Calculated properties

PBEsol predicts that Co2NiRu5 (space group I4/mmm) has a magnetic moment of 0.14 Bohr magnetons per atom.
r²SCAN gives trigonal Cd5HgSTe5 (space group P3m1, no. 156) (remark: without LO-TO splitting) a maximum zone-center phonon frequency (no LO-TO splitting) of 269 cm^-1.